Calculated properties

r²SCAN ΔSCF run on InGaZnO₄ (amorphous), O atom (of a hydroxyl; neighbours Ga at 1.88 Å (which has 4 O), Zn at 2.10 Å (5 O), Zn at 2.23 Å (5 O); H at 0.973 Å; 0.97 Å from the defect) at interstitial H (charge +1; as a hydroxyl; nearest metals Ga at 2.4 Å, Zn at 2.5 Å, Zn at 2.7 Å, Zn at 2.8 Å and Ga at 2.9 Å) (remark: a learned potential made the glass; includes a lasting rearrangement of the glass; without the cell's charged background, about 0.2 eV higher per unit of positive charge) finished: oxygen 1s core-level binding energy minus its mean value in the film without defects = 1.80 eV